Within r²SCAN+rVV10, InGaS₃ (P6₁, hexagonal) is found to have a density of 4.00 g/cm³, an energy above competing phases of 6 meV/atom and a cohesive energy of 3.78 eV/atom.
Hf2Te (C2/m) was studied in r²SCAN+rVV10, where its formation energy equals -0.58 eV per atom.
Ca₂Bi₂Se₅ (P3̄m1, trigonal) was studied in HSE, where its calculated band gap equals 1.30 eV.
Within r²SCAN with the gap of HSE06, with independent particles, Ba₂ZnTeO₆ (Fm3̄m, cubic) is found to have a film's extinction coefficient k at 532 nm of 0.00 and a film's refractive index n at 532 nm of 2.07.
MgP₂ (Pna2₁, orthorhombic) was studied in r²SCAN+rVV10, where its shear modulus equals 24 GPa and its Young's modulus equals 63 GPa.
YInSe₃ (Pnma, orthorhombic) was studied in derived from perturbation theory for the dielectric response (r²SCAN), where its largest principal refractive index equals 3.22 and its mean Born charge of In equals 3.89 e.
Within HSE06, on the structure from r²SCAN+U, Mg₂NiTa₂O₈ (C2/c, monoclinic) is found to have an electronic permittivity of 3.90.
MnRh₃ (Pm3̄m, cubic) was studied in r²SCAN, where its formation energy equals -0.22 eV per atom.
Within r²SCAN, Li₂Ga₇ (111̄) (Cm, monoclinic) (remark: may be polar) is found to have a surface energy of 0.84 J/m².
Ba₂CuScO₄ (P4/mmm, tetragonal) was studied in DD-r²SCANH with spin-orbit coupling, where its excess of the least direct gap over the band gap by DD-r2SCANH equals 0.13 eV.
Within r²SCANh, hexagonal Dy(OH)₃ is found to have a formation energy of -2.14 eV per atom.
Within r²SCAN+U, natisite-type Li₂VSiO₅ is found to have a formation energy of -2.72 eV per atom.
Within r²SCAN, Nd₅Mg₂ (C2/c, monoclinic) (remark: 4f levels left out) is found to have a calculated band gap of 0.00 eV.
Within r²SCAN+U, LuCuO₂ (R3̄m, rhombohedral) is found to have a bulk modulus of 134 GPa.
2H-LiNbS₂ (0001) (P6₃/mmc, hexagonal) was studied in r²SCAN (remark: may be polar), where its surface energy equals 1.30 J/m².
Within r²SCAN, KTaOBr₄ (C2, monoclinic) is found to have a calculated Kane energy of the transition across the least direct gap of 0.01 eV.
Gd₄SiS₃ (I4/mmm, tetragonal) was studied in r²SCAN, where its formation energy equals -1.96 eV per atom.
Within DD-RSH-CAM with spin-orbit coupling, Cu₂CdSiTeSe₃ (Cm, monoclinic) is found to have a calculated excess of the least direct gap over the band gap by DD-RSH-CAM of 0.00 eV.
Within AMSET without the carriers' screening of phonons (r²SCAN's bands fitted to HSE06's, with spin-orbit coupling), ordered Hg₀.₂₅Zn₀.₇₅Se (Pmn2₁, orthorhombic) is found to have a share of polar phonons in the pure crystal's scattering of holes at 600 K of 96 %, a ratio of the best axis's peak power factor with holes at 600 K by AMSET to the worst axis's at that doping of 1.1, a peak power factor with holes at 600 K by AMSET along the best axis of 6.9 μW/(cm K²), a conductivity with 10¹⁹ holes per cm³ at 600 K by AMSET of 14 S/cm and a mobility with 10¹⁹ holes per cm³ at 600 K by AMSET of 9 cm²/(V s).
Within Boltzmann equation in r²SCAN, BaTi₂O₅ (C2, monoclinic) is found to have a share of the lattice thermal conductivity that is tunnelling between modes at 300 K by the Boltzmann equation in r2SCAN of 25.79 %, a ratio of the best direction's lattice thermal conductivity to the worst's at 300 K by the Boltzmann equation in r2SCAN of 1.33, a lattice thermal conductivity in r2SCAN at 300 K in the worst direction of 2.32 W/(m K), a mean width of the phonons, as a share of their frequency, at 300 K by the Boltzmann equation in r2SCAN of 3.65 % and a mean lattice thermal conductivity at 300 K by the Boltzmann equation in r2SCAN of 2.73 W/(m K). As measured, it has a thermal conductivity of 0.0302 W/(cm K) (328.3 K).
Within r²SCAN, Ba2LaAgF8 (I4/mmm) is found to have a net magnetic moment of 0.00 μB per atom.
Within r²SCAN, Cu₂MgSiTeSe₃ (Cm, monoclinic) (remark: without LO-TO splitting) is found to have a highest zone-center phonon frequency of 395 cm⁻¹.
BaTh₃As₄ (R3̄m, rhombohedral) was studied in r²SCAN+rVV10, where its density equals 8.08 g/cm³, its energy above competing phases equals 6 meV/atom, its cohesive energy equals 5.76 eV/atom and its states at Fermi level equals 0.38 per eV per atom.
The (110) surface of MnFe8 (I4/mmm) was studied in r²SCAN, where its surface energy equals 2.31 J/m².
Within HSE, K3AuS2 (R-3c) is found to have a volume of 32.1 Å³ per atom.
Within HSE, Ti4Al2CO (P-3m1) is found to have a largest atomic moment of 0.07 μB and a magnetisation of 0.03 T.
Within GGA-PBEsol, LaTh (P4/mmm, tetragonal) is found to have a resistivity at 300 K of a square wire 8 nm wide of 44.6 μΩ cm.
Hf₂Zr₃N₄ (C2/m, monoclinic) was studied in r²SCAN, where its shear modulus equals 120 GPa and its Young's modulus equals 305 GPa.
MgAlAsSe (R3m) was studied in r²SCAN, where its formation energy equals -0.99 eV per atom.
Within r²SCAN, Co₂GeAs (P2₁/c, monoclinic) is found to have a formation energy of -0.17 eV per atom.
TiGeO4 (Cmmm) was studied in HSE, where its calculated least direct gap equals 2.97 eV, its density equals 5.20 g/cm³ and its energy above competing phases equals 24 meV/atom.
Within r²SCAN, Cd2Sn2AsP3 (C2) is found to have a lattice thermal conductivity in its best direction at 300 K by the Boltzmann equation in r2SCAN of 13.07 W/(m K).